Calculations on the reaction HBr(g) → HBr(surface, split or whole) on HfO$_2$ (amorphous, initially bare) after HBr adsorption to a surface coverage of 5.0 per square nanometer (1.20 nm^2 surface supercell) with r²SCAN+rVV10 (remark: not checked against measurements; a rebuilt layer, which a real surface needn't reach; one patch of a glass that a learned potential made) yield an average reaction energy from zero to this coverage of -1.66 eV and an interval-averaged reaction energy (coverage from 2.5/nm² to the current coverage) of -1.15 eV.

Calculations on a three-Ga-backed N dangling-bond trap near SiO$_2$ on polar-face GaN (0.9 Å into the GaN from interface 2, the N face, (000-1), of GaN against SiO2, total charge 0, reaction: N• + H2 → N-H + H) with DFT (r2SCAN) (remark: one path at one site in one model; not checked against measurements) yield an energy change from the isolated neutral dangling bond and gaseous H$_2$ to the initial state of -0.01 eV, an energy of the reaction-path end point relative to the neutral dangling bond and H$_2$ at infinite separation of -0.36 eV and a ΔE of reaction, isolated reactants to isolated products of -0.25 eV.

Calculations on elemental silicon (Si) (Fd$\bar{3}$m) (relaxed [111] tensile loading at a fixed hydrostatic pressure of −2 GPa, stress and strain measured from equilibrium at that pressure) with DFT (r2SCAN) yield an ε$_{trans}$ (⊥ load, ⊥ [1$\bar{1}$0]) at ε$_{axial}$ = +1% of -0.1 %, an ε$_{trans}$ (⊥ load, ⊥ [1$\bar{1}$0]) at ε$_{axial}$ = +2.5% of -0.4 %, an ε$_{trans}$ (⊥ load, ⊥ [1$\bar{1}$0]) at ε$_{axial}$ = +5% of -0.6 %, an ε$_{trans}$ (⊥ load, ⊥ [1$\bar{1}$0]) at ε$_{axial}$ = +7.5% of -0.9 %, an ε$_{trans}$ (⊥ load, ⊥ [1$\bar{1}$0]) at ε$_{axial}$ = +10% of -1.0 % and an ε$_{trans}$ (⊥ load, ⊥ [1$\bar{1}$0]) at ε$_{axial}$ = +12.5% of -1.1 %.

With transition-state theory on HSE06-D3(BJ) on r²SCAN+rVV10 geometries, we obtain for one N2 molecule on free-standing monolayer h-BN with a ten-atom hole (two fused rings) whose 8 rim atoms each carry one H (the relaxed defect's two sides differ, and one is called the upper) (remark: not checked against measurements; rough, by a factor of ten or more; no tunnelling) a log10(k/s⁻¹) for crossing the permeation barrier, per pore, from the gas at 1 bar and 25 °C of 0.6 and a log10(k/s⁻¹) for crossing the permeation barrier, per pore, from the gas at 1 bar and 400 °C of 4.0.

With transition-state theory on rev-vdW-DF2//r²SCAN+rVV10, we obtain for H2 adsorbed on SiOCH-like methylated a-SiO$_2$ (2.8 Si-CH$_3$/nm², 1.4 OH/nm²) after MoOF$_4$ has reacted with surface O-H to give surface O-MoOF$_3$ and release HF (lateral cell area 1.45 nm², under 10 Pa of gas) (remark: not checked against measurements; one patch of a glass that a learned potential made; the reference surface relaxed to a lower form; the slab may have a lower form) a common logarithm of the fraction of sites occupied by the intact molecule at equilibrium at 250 °C, disregarding reactions of -8.5.

With PBE0-D3(BJ), we obtain for gaseous SeH(nPr) a R(Se-H), central atom-ligand of 1.467 Å, a R(Se-C), central atom-ligand of 1.955 Å, an intrinsic atomic orbital (IAO) charge of the central Se atom of -0.04 e and a Q$_{Bader}$ of the central Se of 0.15 e.

Calculations on randomly placed W atoms on Ta sites in TaC (Fm-3m) (12.0 per 100 lattice sites, or 24% of the Ta sites) with DFT (PBEsol) yield a r.m.s. atomic displacement √⟨u²⟩ relative to the lattice sites of 0.05 Å and a largest principal strain against the perfect crystal at equal volume (in any cell, uncertain by up to 2 points) of 0.2 %.

With DFT (r2SCAN), we obtain for 4H-SiC (P63mc) with In on 2.08% of the Si sites (1.0×10²¹ cm⁻³) (periodic array of neutral dopants, site beside 4 C (hexagonal), at the undoped r2SCAN lattice, site symmetry 3m, no spin-orbit coupling) (remark: not checked against measurements; another form is close in energy, and other methods may prefer it) an unfolded spectral weight at the Fermi wave vector k$_F$ of 64 %, a proportion of the band's wavefunction weight on In sites at E = E$_F$ of 7.6 % and a wavefunction weight of the undoped band on the replaced atom at k$_F$ of 0.5 %.

Calculations on an O atom (neighbours Ga at 1.85 Å (which has 4 O), Zn at 1.96 Å (4 O), In at 2.04 Å (5 O)) in low-density amorphous InGaZnO$_4$ (4.75 g/cm³) (pristine structure from quench run 4) with r²SCAN ΔSCF (remark: not checked against measurements; a learned potential made the glass) yield an O 1s XPS binding energy shift vs. the mean over O atoms in the defect-free film of -0.46 eV.

Calculations on Ga-substituted wurtzite AlN (33.3% cation-site substitution) (σ = 0, Al$_{32}$Ga$_{16}$N$_{48}$ SQS (one configuration), homogeneous P reversal, wurtzite → h-BN-like → inverted wurtzite) with r²SCAN+rVV10 (remark: this method missed its lab check; real films switch at far lower fields) yield an E$_c$ (intrinsic, max. path slope, forward) of 39.8 MV/cm and an E$_c$,int from the path's maximum slope, backward direction of 39.9 MV/cm.

With PBEsol + Landauer transport, we obtain for O at the asymmetric 61.9° grain boundary (1 -5 5)/(-7 -1 1) (Σ17) in fluorite CoSi2 (lowest-energy structure located, 3.96 solutes per nm²) (remark: the same calculation in r2SCAN missed its lab check on pure metals' clean boundaries; the solute changed the boundary's structure; a lower structure may exist; without spin, though a magnetic state lies lower; may not be converged) a Δγ$_{GB}$ (specific resistance change from the clean GB) of -0.3 fΩ m², a Sharvin-corrected specific resistance of 2.56 fΩ m², a R̄ (incident from (1 $\bar{5}$ 5) grain) of 67.4 %, a R̄ (incident from ($\bar{7}$ $\bar{1}$ 1) grain) of 67.2 % and a Landauer–Büttiker conductance per unit area of 0.2629 ×10¹⁵ S/m².

Calculations on the reaction 1/2 H2(g) → H(surface) on H-covered Mo(110) at a coverage of 7.2 H atoms/nm², starting from the clean surface (0.84 nm^2 surface supercell) with RPBE//r²SCAN+rVV10 (remark: r2SCAN+rVV10 missed its lab check) yield an average reaction energy from zero to this coverage of -0.61 eV and an interval-averaged reaction energy (coverage from 4.8/nm² to the current coverage) of -0.64 eV.